First-principles data

rhombohedral Sr2AuO2Cl (space group R-3m); r2SCAN50; calculated band gap 6.83 eV